Simulation summary

According to PBE, the (11-20) surface of NiHI in P63/mmc (6.6 Å film) (remark: doubtful) has a DOS within ~0.2 eV of E_F of 0.442 states/eV per atom.
According to r2SCAN, Nb4VTaN6 in P-62m, no. 189 has a calculated band gap of 0.00 eV.
At the SevenNet-l3i5 (machine-learned potential) level, In6P2Sb3As in Pmm2, no. 25 shows an atomic volume of 31.9 Å³/atom.
According to PBE, Sb substituting for Se in BaNiSe2 in R-3m (1 in 16) (remark: doubtful: the moment doesn't fit the electron count, so bands are partly filled on this k-mesh) has a total spin magnetic moment of the cell of 3.465 Bohr magnetons and a highest spin moment of any atom of 1.141 Bohr magnetons.
According to r2SCAN, a 2D form of ordered Hf0.5Zr0.5PI0.75Cl0.25 (remark: doubtful: it includes the strain energy of another functional's geometry) has a mixing energy relative to isostructural HfZrP2Cl2 and HfZrP2I2 sheets of 3.359 meV per atom.
According to MACE-MPA-0 (machine-learned potential), Cd substituting for Rh in Rh in Fm-3m (1 in 27) has a substitution energy of 0.51 eV.
According to LDA, Cs2SiCl6 in Fm-3m, no. 225 (remark: doubtful) has a hole effective mass (harmonic mean over directions) of 1.613 m_0.
According to PET-MAD-S 1.6 (machine-learned potential), a neutral Ge interstitial in Si5C4Ge in Cm (30-atom cell, from the pure elements) has a formation enthalpy of 6.98 eV.
According to PBEsol, Cd_Al (next to 6 Al and 6 Nb) in AlNbTiC in P-6m2, no. 187 (substituted fraction x = 1/8) has a substitution energy of 1.05 eV.
At the PBE level, a neutral Cu interstitial in Cu in I4/mmm (under -0.8% of biaxial strain in the (001) plane, 27-atom cell, from the pure elements) (remark: doubtful) shows a formation enthalpy of 4.51 eV.
At the PET-OMat-S (machine-learned potential) level, neutral C_Ge in germanium carbide (GeC) in P-6m2, no. 187 (Ge-rich environment, 36 atoms per supercell) shows a formation enthalpy of 1.27 eV.
At the PBE level, Nb2CN in P4/mmm shows a D_calc of 7.979 g/cm3, a mean nearest-neighbour (NN) spacing of 2.223 angstrom, a C–neighbour distance averaged over the 6 closest atoms of 2.225 angstrom and a N–neighbour distance averaged over the 6 closest atoms of 2.225 angstrom.